Computed values

Crystal	Symmetry	System	expt.	Functional	Remark	Result
a free-standing (011) film of 8 cation layers cut from monoclinic (P21/c) HfO2	-	with 1 NH3 taken up on each face per 37 Å² cell	-	one-shot HSE06 on r²SCAN+rVV10 orbitals and geometries	not checked against measurements	surface energy σ (mean of both faces, relative to the crystal and free NH3 at 0 K) 0.87 J/m²; energy measured from the monoclinic (P21/c) bulk and a reservoir of free NH3 at 0 K 253.4 meV per cation; ΔE_ads per NH3 vs. the bare slab (exothermic if negative) -1.728 eV
a free-standing (112) film of 6 cation layers cut from anatase (I41/amd) TiO2	-	in-plane lattice relaxed, with areas as cut, bare	-	one-shot HSE06 on r²SCAN+rVV10 orbitals and geometries	not checked against measurements	surface energy σ (mean of both faces) 0.85 J/m²
a free-standing (10-10) film of 12 cation layers cut from α (corundum, R-3c) Al2O3	-	indexed on a 4.8 × 4.8 × 13.0 Å cell, with 3 H2O taken up on each face per 62 Å² cell	-	LDA on r²SCAN+rVV10 geometries	the same calculation in r2SCAN+rVV10 missed its lab check	surface energy σ (mean of both faces, relative to the crystal and free H2O at 0 K) 0.67 J/m²; ΔE_ads per H2O vs. the bare slab (exothermic if negative) -2.475 eV
a free-standing (110) film of 8 cation layers cut from polar orthorhombic (Pca21) ZrO2	-	polar axis c, with 3 H2O taken up on each face per 37 Å² cell	-	one-shot HSE06 on r²SCAN+rVV10 orbitals and geometries	the same calculation in r2SCAN+rVV10 missed its lab check	surface energy σ (mean of both faces, relative to the crystal and free H2O at 0 K) -0.27 J/m²; ΔE_ads per H2O vs. the bare slab (exothermic if negative) -1.390 eV
polar o-phase (Pca21) Hf0.5Zr0.5O2 (100) film with 12 layers of metal ions and vacuum on both sides	-	polar axis c, Hf and Zr in alternate planes, bare	-	r²SCAN+rVV10	not checked against measurements	surface energy σ (mean of both faces) 1.88 J/m²; relative energy with the bulk monoclinic (P21/c) phase set to zero 288.5 meV per cation; energy of the parent bulk crystal relative to the bulk monoclinic (P21/c) phase 38.7 meV per cation; vacuum level difference between the polar faces (positive minus negative) -0.46 eV
free-standing (110) film of 5 cation layers cut from zinc blende (F-43m) ZnO	-	indexed on a 4.5 × 4.5 × 4.5 Å cell, bare	-	r²SCAN on r²SCAN+rVV10 geometries	not checked against measurements	surface energy σ (mean of both faces) 1.16 J/m²; E_rel (ref. bulk WZ, P63mc) 441.0 meV per cation; energy of the crystal that it was cut from relative to the bulk wurtzite (P63mc) phase 17.6 meV per cation; absolute difference in E_vac between the top and bottom surfaces 0.00 eV
a free-standing (110) film of 4 cation layers cut from rutile (P42/mnm) GeO2	-	2×1 cell, with 2 × (O replaced by 2 F) on each face per 36 Å² cell	-	LDA on r²SCAN+rVV10 geometries	not checked against measurements	surface energy σ (mean of both faces, relative to the crystal and free HF and H2O at 0 K) 0.04 J/m²; energy relative to the bulk rutile (P42/mnm) phase and free HF and H2O at 0 K 11.0 meV per cation; energy of the exchange reaction between the bare film and HF, evolving H2O, per O replaced by 2 F (negative if exothermic) -1.382 eV; absolute difference in E_vac between the top and bottom surfaces 0.00 eV
diplatinum silicide (Pt2Si)	I4/mmm, #139	(100) slab, axes: 4.0 × 4.0 × 6.0 Å	-	RPBE//rev-vdW-DF2	not checked against measurements	surface energy σ 1.28 J/m²
CuAl2	I4/mcm	(111) surface, outer planes as cut: Al/Cu2/Al/Al2 at depths of 0.0/0.2/0.4/1.0 Å, axes: 6.0 × 6.0 × 4.9 Å	-	rev-vdW-DF2	not checked against measurements	surface energy σ (at mid-range chemical potentials) 1.35 J/m²; surface energy σ (Al-poor limit) 1.34 J/m²; surface energy σ (Al-rich limit) 1.36 J/m²
zirconium trialuminide (ZrAl3)	I4/mmm, #139	(103) slab, outer planes as cut: Al/Al/Zr/Al at depths of 0.0/0.4/0.8/1.2 Å, axes: 4.0 × 4.0 × 17.3 Å	-	RPBE//rev-vdW-DF2	not checked against measurements	surface energy σ (at mid-range chemical potentials) 1.90 J/m²
molybdenum (Mo)	Im-3m, #229	(533) slab, unreconstructed, vicinal to (211)	Mo (Im-3m): mean surface energy = 1.96 J/m² (solid-vapor, at the melting point)	DFT (PBEsol)	not checked against measurements	surface energy σ 3.35 J/m²
rhodium silicide (RhSi)	Pnma, #62	(001) slab, outer planes as cut: Si/Si/Rh/Rh at depths of 0.0/0.7/1.7/2.3 Å, axes: 5.6 × 3.1 × 6.4 Å	-	r²SCAN+rVV10//rev-vdW-DF2	not checked against measurements	surface energy σ (at mid-range chemical potentials) 2.58 J/m²